First-principles data

At the HSE06 level, the As_Si–B_Si pair in low quartz (silicon dioxide) (charge -1, spin 1/2, about C1 symmetry, nucleus: O with 1 B at 1.46 Å and 1 Si at 1.60 Å, 3.9 Å from the atom with the most spin) (remark: this charge is never the stable one) shows a principal component of A(¹⁷O) with the smallest absolute value of -0.22 MHz, an intermediate-magnitude principal value of the ¹⁷O hyperfine tensor of -0.33 MHz, a largest-magnitude principal value of the ¹⁷O hyperfine tensor of -15.1 MHz and a core correction A_1c to the ¹⁷O Fermi-contact hyperfine coupling of 3.98 MHz.